DFT results

C4 Ca1 N4 S4 Zn1 in P-1, no. 2 / r2SCAN / r2SCAN-calculated ε_inf 3.16
delafossite CuScO2 in R-3m / r2SCAN / r2SCAN-calculated ε_inf 5.51